Compound, Space group, Method, Spin polarization of the current [%]
CsMnThS3, Cmcm, r2SCAN+rVV10, -100
Pb2U3Se8, C2/m, r2SCAN+rVV10, 100
PaOBrCl, R3m, r2SCAN+rVV10, 100
Ba₂F₅, Ibam, DFT-r2SCAN, -100
Ag₂(BF₄)F₂, Pmc2₁, DFT-r2SCAN, -100
Rb₃Mn₂Br₈, R3̄m, r2SCAN+U+rVV10, 100
K3CrPu3S8, R-3m, r2SCAN+rVV10, 100
K₂Pu₂VS₆, C2/m, r2SCAN+rVV10, 100
Ba4Fe3O10, I4/mmm, r2SCAN+U, 100
Na₂CeSnBr₈, P2/m, r2SCAN+rVV10, -15
AgCrUS4, Imma, DFT-r2SCAN, 100
CsMn₂GeI₈, C2/m, r2SCAN+U+rVV10, 34
Na₃Ce₂MnS₆, C2/m, DFT-r2SCAN, 100